DFT results

## Cd4Zn2SeS3Te2 [C2]
DFT (PBEsol) results
calculated bandgap: 0.55 eV

## A15 Ta3Sn, -1% uniaxial strain along [111]
DFT (PBEsol) results
mean density of states in a window of roughly ±0.2 eV centred on EF: 1.152 states/eV per atom

## NaBZrO4 [I-4]
DFT (PBEsol) results
formation energy per atom: -2.66 eV atom⁻¹

## MgHgTe2 [P3m1], at 3 GPa
r2SCAN meta-GGA results
frequency of the lowest Γ-point optical mode (negative values denote imaginary frequencies): 20.00 cm^-1
Tr(κL)/3 at room temperature: 1.054 W m-1 K-1
lattice thermal conductivity perpendicular to the c axis at room temperature: 1.240 W m-1 K-1
lattice thermal conductivity in the c direction at room temperature: 0.683 W m-1 K-1
average lattice thermal conductivity of the isotopically pure crystal at room temperature: 1.058 W m-1 K-1